{"compound": "amorphous SiO2 surface with an OH density of 4.1 nm⁻²", "system": "reaction O-[C4H12NSi]* + WCl5 → O-WCl4* + [C4H12NSi]Cl at a full inhibitor layer of bis(dimethylamino)dimethylsilane (bound by SiMe2(NMe2)2 + H* → SiC4H12N* + C2H7N; 2.1 per nm²), less one molecule per cell,, 1.45 nm² supercell", "method": "r²SCAN+rVV10", "remark": "one patch of a glass that a learned potential made; the reference layer relaxed to a lower form; the slab has a lower form", "Bader charge on the reacting O atom in the transition state [e]": -1.49, "Bader charge on the reacting Si atom in the transition state [e]": 2.96, "Bader charge on the reacting W atom in the transition state [e]": 2.37, "Bader charge on the reacting Cl atom in the transition state [e]": -0.61}